Within r2SCAN + SOC, Sr₃Se₂I₂ [C2/m] is found to have a valence spin splitting of 0.00 meV, a valence spin splitting coefficient α of 0.00 eV Å, a conduction spin splitting of 0.00 meV and a conduction spin splitting coefficient α of 0.00 eV Å.
Within r2SCAN+rVV10, Ba₃Sr₃Sb₄As₂ [P6̄2m] is found to have an elastic constant (C11) of 59.6 GPa, an elastic constant (C12) of 28.3 GPa, an elastic constant (C13) of 21.1 GPa, an elastic constant (C33) of 62.5 GPa and an elastic constant (C44) of 23.1 GPa.